RPBE on r2SCAN+rVV10 geometries run on RuAl/ZrO2/RuAl capacitor (polar Pca2_1 (001) film, (110) electrodes, short-circuited), sharp-interface monodomain model, 8 cation planes, RuAl (CsCl prototype) strained to the film's in-plane cell, cubic fluorite reference for P (remark: not checked against measurements) finished: out-of-plane electric field in the film (negative if it opposes the polarization) = 2.2 MV/cm
G0W0@ωB97X-D3(BJ)//ωB97X-D3(BJ) run on gaseous SiOFBr, name: bromofluorooxosilicon finished: binding energy of occupied level 7 (counted from the highest, with levels of like energy grouped) = 17.6 eV, binding energy of occupied level 8 (counted from the highest, with levels of like energy grouped) = 19.8 eV
r2SCAN run on amorphous Ga-Zn-O with Ga:Zn = 1:5, Zn atom (bonded to 4 O; 3.18 Å from the defect) at an O vacancy holding one H (charge +1; as H on metal; the missing O was bonded to 2 Ga and 1 Zn; nearest metals Ga at 1.9 Å, Ga at 2.0 Å, Zn at 2.6 Å, Zn at 3.0 Å and Zn at 3.4 Å) (remark: not checked against measurements; a learned potential made the glass; without the cell's charged background, about 0.2 eV higher per unit of positive charge; with the core hole its sign may differ) finished: initial-state Zn 1s binding-energy shift (relative to its element's mean in the defect-free film) = 0.11 eV, initial-state Zn 1s binding-energy shift (relative to the same atom without the defect) = 0.20 eV
HSE06-D3(BJ)//r2SCAN+rVV10 with a ωB97M-V cluster correction run on Si(111), with one H on each top Si atom, etch step (*Si)GeH(OH)2 + H(g) → *Si• + GeH2(OH)2(g) (H• breaking the last Ge-Si back bond, from the Ge side), 1.15 nm² cell (remark: r2SCAN+rVV10 missed its lab check on barriers; for an etchant aimed at that atom, though a free one may go elsewhere; no saddle was found; semilocal DFT tends to lower or remove radicals' barriers) finished: overall barrier (largest rise from any state to a later one, desorption included) = 0.26 eV
PBEsol (partly with r2SCAN force constants) + T-matrix and Boltzmann transport run on zincblende gallium antimonide, V_Ga, q = -3, defect density 1×10²⁰ cm⁻³, without phonon-carrier scattering (remark: the same calculation in r2SCAN missed its lab check on dopants that give free carriers; the defect's scattering is probably a little low; from a small supercell, whose images affect the defect strongly; the host's gap nearly or wholly closes in this functional; a lower structure may have been missed; this charge state may not be the stable one) finished: lattice thermal conductivity at 300 K (free paths limited by boundaries to 20 nm) = 2.63 W/(m K), lattice thermal conductivity at 300 K (free paths limited by boundaries to 100 nm) = 4.35 W/(m K), lattice thermal conductivity at 300 K (free paths limited by boundaries to 1000 nm) = 6.96 W/(m K)
r2SCAN on r2SCAN+rVV10 geometries run on α-cristobalite SiO2(101) with 4.9 single silanols per nm², S atom (in FeHS; bonded to H and Fe; accepting an H bond from O) of the adsorbed product of the step O-Fe(C5H5)* + H2S → O-Fe(SH)* + CpH (earlier: FeCp2 binds at O-H and loses Cp as CpH), coverage 0.61 per nm² (remark: the product may have lower forms; less sure, as electrons probably drifted into a level that the hole pulls down) finished: Bader charge of S (with the core hole, counting its charge) = -0.29 e, adsorbate's gain of Bader electrons with the core hole (which overstates the charge transfer) = 0.22
DD-r2SCAN run on anatase (titania), N_{O} center, total spin moment of 2 μB in the +3 charge state and 1 μB in the +2 charge state, with a metastable structure in the +3 charge state (remark: one charge is never the lowest (negative U)) finished: transition level above valence band (+3/+2) = 1.46 eV, transition level below conduction band (+3/+2) = 2.51 eV
ωB97X-D3(BJ) run on gas-phase proton-transfer reaction RuCl4 + HCOOH → Ru(HCOO)Cl3 + HCl finished: H-Cl distance (new bond in the second product) = 1.28 Å, H-Cl Mayer bond order (new bond in the second product) = 0.99
harmonic transition-state theory on optB88-vdW//rev-vdW-DF2 run on reaction HfCpCl3* + H* → HfCpCl2* + HCl* on Si-terminated HfSi(210) (axes b < c < a) (remark: the same calculation in rev-vdW-DF2 missed its lab check on barriers; a reactant or product has no intact minimum) finished: log10 of the forward rate constant in s⁻¹ (200 °C, per site at unit coverages) = -6.8, log10 of the forward rate constant in s⁻¹ (300 °C, per site at unit coverages) = -3.1, log10 of the forward rate constant in s⁻¹ (400 °C, per site at unit coverages) = -0.6
HSE06 at r2SCAN's lattice run on hexagonal lanthana, Sr_{La}–Al_{La} complex, charge -1, C1 but nearly Cs symmetry, local vibrational mode: the highest of 4, mainly a stretch of O-Al (remark: its lab check passed, but had no case like this) finished: harmonic wavenumber = 677 cm-1
DD-r2SCAN run on α-aluminum oxide, V_{O}–C_{O} complex, total spin moment of 0 μB in the +2 charge state and 1 μB in the +1 charge state, with a metastable structure in the +1 charge state (remark: it has rearranged away from the named sites; a lower electronic state was found; the carrier changes its orbital on the way; other motions may carry the capture; such barriers missed their lab check, and real ones can be far lower) finished: Marcus capture barrier (hole capture at charge +1) = 0.16 eV
RPBE//rev-vdW-DF2 run on elementary step CH3CH(CH3)OH* → CH3C(CH3)OH* + H* on CH2CHCHCH2-covered Ru(0001) with 2.0 preadsorbed CH2CHCHCH2 per nm², slab area 1.02 × 10⁻¹⁴ cm² per cell (remark: the reactant is unbound in this method, so this means little) finished: activation barrier from the adsorbed reactant = 1.37 eV
RPBE//r2SCAN+rVV10 run on adsorbate-free W(110), reaction O2 → O* + O* (dissociative adsorption), slab model with a 1.13 nm² lateral cell (remark: not checked against measurements) finished: reaction energy (from the separated reactants to the product) = -6.63 eV, reaction energy (from the separated reactants to the product, at the best site found) = -7.54 eV
harmonic transition-state theory on optB88-vdW//rev-vdW-DF2 run on the reaction SiH2I2* → SiH2I* + I* on Ni/Si-terminated NiSi(111) precovered with 7.8 Ni per nm², 1.16 nm² cell (remark: the same calculation in rev-vdW-DF2 missed its lab check on clean surfaces' barriers; the path may rise further; only an estimate, as no saddle converged; further bonds break past the saddle) finished: log10 of the reaction probability per collision from the gas (300 °C) = 0.0
HSE06-D3(BJ)//r2SCAN+rVV10 run on fluorinated monoclinic ZrO2(-111), with 18.0 F per nm², reaction Zr(OH)2* + F* + H2O(g) → Zr(OH)3* + HF(g) at a top Zr atom (originally bonded to 6 F; already out on the surface, 6.4 Å from its lattice site), in a rebuilt form of the surface, 1.33 nm² cell (remark: not checked against measurements; a state may be metastable; includes a rearrangement of the surface; the surface has many rebuilt forms, and lower ones may exist; the surface is metastable, as it has a lower form) finished: reaction energy of the ligand's uptake = 0.25 eV
RPBE run on ruthenium monosilicide in Pm-3m, shear plane (110), shear direction [001], constant isotropic confining pressure 4 GPa, all other stresses relaxed, stress and strain zeroed after pressurization finished: true shear stress (at 1.4% shear strain) = 1.00 GPa, true shear stress (at 3.5% shear strain) = 2.68 GPa, true shear stress (at 7% shear strain) = 5.81 GPa, true shear stress (at 10.5% shear strain) = 8.95 GPa
harmonic transition-state theory on rev-vdW-DF2 run on surface reaction ZrCl2* + H* → ZrCl* + HCl* on D0₂₃-structured ZrAl3(110) terminated by Al (remark: this method missed its lab check on barriers) finished: log10 of the backward rate constant in s⁻¹ (300 °C, per site at unit coverages) = 12.0
r2SCAN run on Mn substituting for Si at the coincidence interface of Si-terminated CoSi2(111) with N-terminated WC-type TaN(0001), one solute atom per 0.86 nm², matched at 7:12 surface cells, rotated by 10.9°, TaN strained by -2.2% and -2.2% (remark: not checked against measurements; an idealized interface, with no sites tried inside the TaN; a lower structure may exist; the clean interface may be only metastable; the conductor would break within itself first; the fracture surfaces are metastable) finished: free-surface segregation energy from a substitutional site in bulk CoSi2 (negative if bound) (solute on the CoSi2 fracture surface) = -0.72 eV
harmonic transition-state theory on optB88-vdW//rev-vdW-DF2 run on the reaction TiI4* → TiI3* + I* on Al-terminated γ-TiAl(110) precovered with 8.8 CH3 per nm², 1.37 nm² cell (remark: the same calculation in rev-vdW-DF2 missed its lab check on clean surfaces' barriers; the layer has a lower arrangement that the search missed; the surface itself rearranges; counts from the reactant's rearranged layer; the search may have missed a lower arrangement of the layer; may include a further rebuilding of the surface; the layer is metastable; any barrier to entering the layer is left out; may be too fast, as any rise to the separated fragments isn't counted; DFT didn't follow the whole path) finished: log10 of the reaction probability per collision from the gas (300 °C, if the layer doesn't block it) = -1.9
HSE06 ΔSCF on r2SCAN+rVV10 geometries run on clean monoclinic HfO2(-111) slab, N atom (in C6H4N3; bonded to N and C) of reacted benzotriazole (split into C6H4N3 (on Hf) and H (on O)), adsorption density 0.76 nm⁻² (remark: its lab check passed, but had no case like this; other products may be lower) finished: core-level N 1s binding energy (from the vacuum level of the adsorbate-free surface, calibrated to one measured line) = 404.31 eV
B3LYP-D4/C-PCM run on aqueous oxidation of the Si-Si bond of SiF-Si at a corner of a ten-atom cage cut from silicon and capped with H, as on a (111) face (a cluster model of silicon) by H2O2 with F⁻, 3 additional explicit water molecules, 1 M preassociated etchant, stepwise oxidation (remark: this method missed its lab check) finished: Gibbs energy rise at 25 °C (between the two points that set ωB97M-V's barrier) = 78.1 kJ/mol
PBEsol run on amorphous Ti45Al30O25, melt-quenched (remark: a learned potential made the glass) finished: density of states at the Fermi level = 0.65 states/(eV atom)
r2SCAN+rVV10 run on Ba/Nb co-substituted Hf0.5Zr0.5O2 (monoclinic, P21/c) with cation fractions of 6.25% and 12.5%, respectively, σ = 0, single SQS configuration, Hf13Zr13Nb4Ba2O64 (remark: the monoclinic phase is strongly distorted) finished: mean Bader charge of Nb = 2.86 e, mean Bader charge of Hf = 2.72 e, mean Bader charge of Zr = 2.68 e, mean Bader charge of Ba = 1.56 e, mean Bader charge of O = -1.33 e
transition-state theory on HSE06-D3(BJ)//r2SCAN+rVV10 run on fluorinated monoclinic ZrO2(-111), with 18.0 F per nm², ligand transfer F* + In(CH3)3 → CH3* + InF(CH3)2, which hands CH3 to a top Zr atom (originally bonded to 5 F and 3 O), 1.33 nm² cell (remark: r2SCAN+rVV10 missed its lab check on barriers; a lower path may exist; the products lie above the transition state; the starting site has a lower form; the surface is metastable, as it has a lower form) finished: log10 of the rate of crossing the barrier in s⁻¹ (from the gas at 1 Torr, per free site, 150 °C) = 0.7, log10 of the rate of crossing the barrier in s⁻¹ (from the gas at 1 Torr, per free site, 250 °C) = 0.4, log10 of the rate of crossing the barrier in s⁻¹ (from the gas at 1 Torr, per free site, 350 °C) = 0.3, log10 of the rate constant of crossing the barrier in s⁻¹ (from the adsorbed state, 150 °C) = 5.2, log10 of the rate constant of crossing the barrier in s⁻¹ (from the adsorbed state, 250 °C) = 6.4, log10 of the rate constant of crossing the barrier in s⁻¹ (from the adsorbed state, 350 °C) = 7.1
RPBE run on Σ3 (112)[1-10] symmetric tilt grain-boundary diffusion of the substitutional S–vacancy pair, vacancy on Al sites, in CsCl-type RhAl (remark: not checked against measurements) finished: migration barrier (along [1-10]) = 2.39 eV, migration barrier (along [11-1]) = 2.82 eV, migration barrier in the easiest direction minus the bulk's = 0.51 eV, migration barrier in the easiest direction minus the bulk's, plus the segregation energy = -0.46 eV
r2SCAN run on amorphous In-Ga-Zn oxide (In:Ga:Zn = 2:1:3), In atom (bonded to 5 O; to 6 O without the defect; 2.50 Å from the defect) at an O vacancy (charge 0; the missing O was bonded to 2 In and 2 Zn; nearest metals Zn at 1.4 Å, In at 1.8 Å, Zn at 1.9 Å, In at 2.5 Å and In at 3.5 Å) (remark: such values missed their lab check, which had only other elements; a learned potential made the glass) finished: quadrupole coupling C_Q of ¹¹⁵In = 160 MHz, field-gradient asymmetry η = 0.72
ωB97M-V/C-PCM//B3LYP-D4 run on the aqueous oxidation of the Si-Si bond of Si(SiH3)(OH)2-SiH3 (a cluster model of silicon) by HOCl, 3 further explicit waters, etchant at 1 mol/L, one-step oxidation (remark: this method missed its lab check; the change with temperature is unreliable; only the oxidant's O transfer was searched, and its Cl transfer may be much faster) finished: log10 of the Eyring rate per bond in s⁻¹ (80 °C, 1 mol/L of etchant) = -1.2
r2SCAN run on BP (F-43m) with Sn on 6.25% of the B sites (2.7×10²¹ cm⁻³), periodic array of neutral dopants, at the undoped r2SCAN lattice (remark: the same calculation in HSE06 missed its lab check) finished: change from spin-orbit coupling in the optical effective mass (undoped host with as many electrons in rigid bands) = 0.0 %
HISS run on β-Si3N4 in P63/m, O on N's site next to interstitial H, on the N site with 3 Si neighbours at a mean 1.73 Å, net spin 0 μB at charge +2 and 1 μB at charge +1 (remark: one charge is never the lowest (negative U); the pair isn't bound at some charges; such values missed their lab check) finished: vertical photoionization energy (electron release from charge +1) = 4.24 eV, vertical emission energy if radiative (hole capture at charge +1) = 2.38 eV
RPBE//r2SCAN+rVV10 run on initially bare Al(100), after adsorbing 12.6 Br per nm², reaction 1/2 Br2(g) → Br(surface), 1.27 nm² cell (remark: r2SCAN+rVV10 missed its lab check; a rebuilt layer, which a real surface needn't reach) finished: mean reaction energy (from zero up to this coverage) = -1.40 eV, mean reaction energy (from 9.4 per nm² up to this coverage) = -1.09 eV
r2SCAN run on boron arsenide in F-43m, mode I cleavage on (111), interlayer spacing 2.07 Å at the cut, B termination on one face and As on the other (remark: not checked against measurements) finished: peak traction (in rigid separation) = 31.8 GPa, opening at the peak traction = 0.54 Å
r2SCAN ΔSCF run on amorphous indium gallium zinc oxide with an atomic ratio of In:Ga:Zn = 2:3:1, Ga atom (neighbours O at 1.87, 1.96, 1.97, 1.98 and 2.05 Å; nearest metal In at 3.04 Å; 3.98 Å from the defect) at an O vacancy (charge +2; the missing O was bonded to 4 In; nearest metals In at 2.0 Å, In at 2.3 Å, In at 2.3 Å, In at 2.4 Å and Ga at 3.8 Å) (remark: not checked against measurements; a learned potential made the glass; includes a lasting rearrangement of the glass; without the cell's charged background, about 0.2 eV higher per unit of positive charge) finished: core-level Ga 2p binding-energy shift (relative to its element's mean in the defect-free film) = 0.36 eV